Calculated properties

Within ωB97M-V/SMD//B3LYP-D4, the aqueous reaction CH3C(O)OOH + Si(GeH3)3(SiH2OH) → CH3COOH + Si(GeH3)3(OSiH2OH) (undissociated molecules at 1 mol/L in pure water, no explicit solvent) (remark: checked against only a few measurements) is found to have a free-energy change ΔG from reactants to products at 25 °C of -507.0 kJ/mol and an electronic reaction energy of -514.1 kJ/mol.
Within PBE0-D3(BJ)/SMD//B3LYP-D4, the aq. reaction producing SiH3F + SiH4 from HF + Si2H6 (1 molar in pure water, molecules treated as undissociated, explicit solvent omitted) (remark: checked against only a few measurements; the continuum hydrates HF too weakly) is found to have a free-energy change ΔG from reactants to products at 25 °C of -93.1 kJ/mol.
the aqueous reaction H2O + [P(O)2(OH)(OP(O)(OH)2)]⁻ → H3PO4 + [P(O)2(OH)2]⁻ (1 molar in pure water, molecules treated as undissociated, explicit solvent omitted) was studied in r²SCAN-D4/SMD//B3LYP-D4 (remark: checked against only a few measurements), where its free-energy change ΔG from reactants to products at 25 °C equals 2.6 kJ/mol.
Within ωB97M-V/C-PCM//B3LYP-D4, the aq. reaction producing GeH4 + GeH2F(OH) from H2O + GeH2F(GeH3) (1 molar in pure water, molecules treated as undissociated, explicit solvent omitted) (remark: checked against only a few measurements) is found to have a free-energy change ΔG from reactants to products at 25 °C of -18.1 kJ/mol.
the aqueous reaction H3PO4 + Si(OH)3(OSiF(OH)2) → SiF(OH)2(OP(O)(OH)2) + Si(OH)4 (1 molar in pure water, molecules treated as undissociated, explicit solvent omitted) was studied in ωB97M-V/SMD//B3LYP-D4 (remark: checked against only a few measurements), where its free-energy change ΔG from reactants to products at 25 °C equals 15.3 kJ/mol and its electronic reaction energy equals 14.6 kJ/mol.
the aq. reaction producing SiF(OH)2(SiH3) + SiH4 from H2O + SiF(OH)(SiH3)2 (1 molar in pure water, molecules treated as undissociated, explicit solvent omitted) was studied in PBE0-D3(BJ)/SMD//B3LYP-D4 (remark: checked against only a few measurements), where its free-energy change ΔG from reactants to products at 25 °C equals -108.7 kJ/mol.
Within DLPNO-CCSD(T)/CBS//B3LYP-D4 plus ωB97M-V/SMD solvation, the aq. reaction producing Si(OH)(CH3)3 + SiF3(OH) from Si(CH3)3(OSiF3) + H2O (1 molar in pure water, molecules treated as undissociated, explicit solvent omitted) (remark: checked against only a few measurements) is found to have a free-energy change ΔG from reactants to products at 25 °C of 12.7 kJ/mol.
Within PBE0-D3(BJ)/SMD//B3LYP-D4, the aqueous reaction HF + Ge(OH)2(OGeH3)2 → GeH3(OH) + GeF(OH)2(OGeH3) (undissociated molecules at 1 mol/L in pure water, no explicit solvent) (remark: checked against only a few measurements; the continuum hydrates HF too weakly) is found to have a free-energy change ΔG from reactants to products at 25 °C of -23.2 kJ/mol.
the aq. reaction producing PH2Br + InBr(OH)2(H2O) from Br2 + In(OH)2(PH2)(H2O) (1 molar in pure water, molecules treated as undissociated, explicit solvent omitted) was studied in LC-ωPBE-D3(BJ)/SMD//B3LYP-D4 (remark: checked against only a few measurements), where its free-energy change ΔG from reactants to products at 25 °C equals -198.9 kJ/mol.
the aq. reaction producing SiH2F(OH) + SiH(SiH3)3 from HF + Si(SiH3)3(SiH2OH) (1 molar in pure water, molecules treated as undissociated, explicit solvent omitted) was studied in LC-ωPBE-D3(BJ)/SMD//B3LYP-D4 (remark: checked against only a few measurements; the continuum hydrates HF too weakly), where its free-energy change ΔG from reactants to products at 25 °C equals -121.6 kJ/mol.
the reaction of Si(OH)(NH2)2(N(SiH3)2) with H2O in water to form Si(OH)2(NH2)2 and SiH3(NHSiH3) (1 molar in pure water, molecules treated as undissociated, explicit solvent omitted) was studied in LC-ωPBE-D3(BJ)/SMD//B3LYP-D4 (remark: checked against only a few measurements), where its free-energy change ΔG from reactants to products at 25 °C equals -33.7 kJ/mol.
Within r²SCAN-D4/SMD//B3LYP-D4, the aqueous reaction HF + Si(NH2)3(NHSiH3) → SiH3(NH2) + SiF(NH2)3 (undissociated molecules at 1 mol/L in pure water, no explicit solvent) (remark: checked against only a few measurements; the continuum hydrates HF too weakly) is found to have a free-energy change ΔG from reactants to products at 25 °C of -89.2 kJ/mol.